HSE06 gives CsPSSe2 [Immm] a unit-cell edge length a of 7.534 Å, a b of 9.636 Å, a c-axis length of 9.891 Å, a theoretical density of 3.273 g cm⁻³, a mean nearest-neighbour (NN) spacing of 2.474 Å and a min. S–1NN distance of 2.141 Å.

r2SCAN gives Sn3Ge2C [No. 119] (+1% uniaxial strain along [001]) a unit-cell edge length a of 4.058 Å, a c-axis length of 17.60 Å, a theoretical density of 5.881 g cm⁻³, a mean nearest-neighbour (NN) spacing of 2.465 Å, a min. Sn–1NN distance of 2.337 Å and a first-shell Sn bond distance (max.) of 2.600 Å.

PBEsol predicts that FeCN2 [P-6m2] has a unit-cell edge length a of 3.043 Å, a c-axis length of 9.638 Å, a theoretical density of 4.118 g cm⁻³ and a mean nearest-neighbour (NN) spacing of 1.453 Å.

r2SCAN predicts that Mg2STe [No. 156] (at 2 GPa) has a unit-cell edge length a of 4.229 Å, a c-axis length of 6.878 Å, a theoretical density of 3.246 g cm⁻³, a mean nearest-neighbour (NN) spacing of 2.506 Å, a min. S–1NN distance of 2.415 Å and a first-shell S bond distance (max.) of 2.510 Å.

PBEsol predicts that CuAu-ordered GaAlN2 (at 12 GPa) has a unit-cell edge length a of 3.086 Å, a c-axis length of 4.339 Å, a theoretical density of 5.011 g cm⁻³, a mean nearest-neighbour (NN) spacing of 1.874 Å, a min. Ga–1NN distance of 1.912 Å and a first-shell Ga bond distance (max.) of 1.912 Å.

r2SCAN gives Zn2Si2PAs3 [No. 5] a unit-cell edge length a of 12.11 Å, a b of 5.557 Å, a c-axis length of 5.537 Å, a theoretical density of 4.421 g cm⁻³, a mean nearest-neighbour (NN) spacing of 2.328 Å and a β angle of the conventional unit cell of 116.9 degrees.

r2SCAN gives GaAlNP [Pmc21] (at 9 GPa) a unit-cell edge length a of 3.433 Å, a b of 5.923 Å, a c-axis length of 5.583 Å, a theoretical density of 4.145 g cm⁻³, a mean nearest-neighbour (NN) spacing of 2.003 Å and a min. Al–1NN distance of 1.866 Å.

r2SCAN predicts that MAX-phase V2CGe (at 9 GPa) has a unit-cell edge length a of 2.957 Å, a c-axis length of 11.89 Å, a theoretical density of 6.876 g cm⁻³, a mean nearest-neighbour (NN) spacing of 2.150 Å, a min. Ge–1NN distance of 2.558 Å and a first-shell Ge bond distance (max.) of 2.558 Å. As measured, V2CGe (MAX phase, P63/mmc) at ambient pressure has a = 3, c = 12.25 Å. As measured, V2CGe (P63/mmc) at ambient pressure has a density of 6.49 g/cm³ (theoretical density from lattice parameters).

r2SCAN gives the barium calcium zinc germanide BaCa3Zn4Ge4 [No. 12] a unit-cell edge length a of 18.88 Å, a b of 4.305 Å, a c-axis length of 7.449 Å, a theoretical density of 4.830 g cm⁻³, a mean nearest-neighbour (NN) spacing of 2.730 Å and a β angle of the conventional unit cell of 113.1 degrees.

PBEsol gives the rubidium lithium copper selenide RbLi2CuSe2 [No. 107] a unit-cell edge length a of 4.625 Å, a c-axis length of 13.58 Å, a theoretical density of 3.668 g cm⁻³ and a mean nearest-neighbour (NN) spacing of 2.516 Å.

HSE06 gives Al5P2As3 [No. 8] (at 6 GPa) a unit-cell edge length a of 12.85 Å, a b of 3.875 Å, a c-axis length of 9.489 Å, a theoretical density of 3.406 g cm⁻³, a mean nearest-neighbour (NN) spacing of 2.349 Å and an Al-site bond length averaged over the 4 nearest neighbours of 2.373 Å.

r2SCAN gives intermetallic IrPt2 [No. 164] a unit-cell edge length a of 2.780 Å, a c-axis length of 6.714 Å, a theoretical density of 21.52 g cm⁻³ and a mean nearest-neighbour (NN) spacing of 2.729 Å.

PBEsol predicts that In3SbSe2 [No. 139] has a unit-cell edge length a of 4.183 Å, a c-axis length of 17.45 Å, a theoretical density of 6.790 g cm⁻³, a mean nearest-neighbour (NN) spacing of 2.839 Å, a min. In–1NN distance of 2.780 Å and a first-shell In bond distance (max.) of 2.980 Å.

r2SCAN predicts that GaAl3N4 [R3m] (at 12 GPa) has a unit-cell edge length a of 3.059 Å, a c-axis length of 29.98 Å, a theoretical density of 4.237 g cm⁻³, a mean nearest-neighbour (NN) spacing of 1.862 Å, a min. Al–1NN distance of 1.848 Å and a first-shell Al bond distance (max.) of 1.869 Å.

r2SCAN gives the indium palladium fluoride InPdF3 [No. 221] a unit-cell edge length a of 4.272 Å, a theoretical density of 5.926 g cm⁻³, a mean nearest-neighbour (NN) spacing of 2.313 Å and a mean nearest-neighbour (NN) distance of indium for a coordination number of 12 of 3.021 Å.

r2SCAN gives Y2Sc2Se3S [No. 6] (-2% biaxial strain in the (001) plane) a unit-cell edge length a of 6.541 Å, a b of 3.762 Å, a c-axis length of 7.188 Å, a theoretical density of 5.289 g cm⁻³, a mean nearest-neighbour (NN) spacing of 2.665 Å and a min. Y–1NN distance of 2.738 Å.